According to r2SCAN+rVV10, BaGa2As2 in P21/c has a bulk modulus of 45 GPa.
At the r2SCAN+rVV10 level, Sn8CuPb27Te36 in Pm, monoclinic shows a bulk modulus of 39 GPa.
At the r²SCAN level, CdAu4Pd7 in P-1, triclinic shows a bulk modulus of 164 GPa.
At the r2SCAN+rVV10 level, Ag2SiTe2Se in Cmc21 shows a bulk modulus of 49 GPa.
At the r²SCAN level, Pr4Te3I in I4/mmm, tetragonal shows a bulk modulus of 57 GPa.
According to r²SCAN, Zn3Pd20P6 in Fm-3m, cubic has a bulk modulus of 169 GPa.
At the r2SCAN+rVV10 level, Sn2AgEr in P4/mmm, tetragonal shows a bulk modulus of 77 GPa.
At the r2SCAN+rVV10 level, Cu4ZrTe4 in P-43m shows a bulk modulus of 64 GPa.
According to r²SCAN, InSc3O6 in R-3, rhombohedral has a bulk modulus of 177 GPa.
At the r²SCAN level, CuAg2NaTe2 in C2/m, monoclinic shows a bulk modulus of 32 GPa.
According to r²SCAN, Pr2MgGe2 in P4/mbm has a bulk modulus of 69 GPa.
According to r²SCAN, SnPbTe2 in P4/mmm, tetragonal has a bulk modulus of 43 GPa.
According to r²SCAN, V5TaC6 in C2/m, monoclinic has a bulk modulus of 304 GPa.
At the r2SCAN+rVV10 level, Sc3AlO6 in Ia-3 shows a bulk modulus of 193 GPa.
According to r2SCAN+rVV10, TiNi2Cu in Pmmn has a bulk modulus of 200 GPa.
At the r²SCAN level, LaNiSi3 in I4mm shows a bulk modulus of 115 GPa.